{"formula": "R-3m GeSb2Te4(0001) on P63/mmc Na3As(0001)", "xc": "r2SCAN+rVV10 with HSE06 band edges", "band offset VBM(GeSb2Te4) − VBM(Na3As) [eV]": -0.0962, "band offset CBM(GeSb2Te4) − CBM(Na3As) [eV]": -0.585}
{"formula": "Sr3P4(010) (Fdd2)/tin dioxide (101) (P42/mnm) interface", "xc": "r2SCAN+rVV10 with HSE06 band edges", "band offset VBM(Sr3P4) − VBM(SnO2) [eV]": 3.03, "band offset CBM(Sr3P4) − CBM(SnO2) [eV]": 1.67}
{"formula": "thulium oxysulfide (01-11) (P-3m1)/magnesium fluoride (100) (P42/mnm) interface", "xc": "r2SCAN+rVV10 with HSE06 band edges", "remark": "4f levels left out", "band offset VBM(Tm2O2S) − VBM(MgF2) [eV]": 5.33, "band offset CBM(Tm2O2S) − CBM(MgF2) [eV]": -0.173}
{"formula": "hafnium oxide (10-1) (P21/c)/silver thiophosphate (110) (Pmn21) interface", "xc": "r2SCAN+rVV10 with HSE06 band edges", "band offset VBM(HfO2) − VBM(Ag3PS4) [eV]": -2.02, "band offset CBM(HfO2) − CBM(Ag3PS4) [eV]": 1.35}
{"formula": "BaAgP(10-10) (P63/mmc)/ScNiSb(100) (F-43m) interface, fit 3", "xc": "r2SCAN+rVV10 with HSE06 band edges", "band offset VBM(BaAgP) − VBM(ScNiSb) [eV]": 0.0809, "band offset CBM(BaAgP) − CBM(ScNiSb) [eV]": 0.456}
{"formula": "sodium bismuthate (0001) (R-3)/molybdenum ditelluride (0001) (P63/mmc) interface", "xc": "r2SCAN+rVV10 with HSE06 band edges", "band offset VBM(NaBiO3) − VBM(MoTe2) [eV]": -2.06, "band offset CBM(NaBiO3) − CBM(MoTe2) [eV]": -0.632}
{"formula": "barium selenide (100) (Fm-3m)/sodium selenide (110) (Fm-3m) interface", "xc": "r2SCAN+rVV10 with HSE06 band edges", "band offset VBM(BaSe) − VBM(Na2Se) [eV]": 0.0666, "band offset CBM(BaSe) − CBM(Na2Se) [eV]": -0.213}
{"formula": "zinc selenide (110) (F-43m)/magnesium germanide (111) (Fm-3m) interface", "xc": "r2SCAN+rVV10 with HSE06 band edges", "band offset VBM(ZnSe) − VBM(Mg2Ge) [eV]": -1.27, "band offset CBM(ZnSe) − CBM(Mg2Ge) [eV]": 0.653}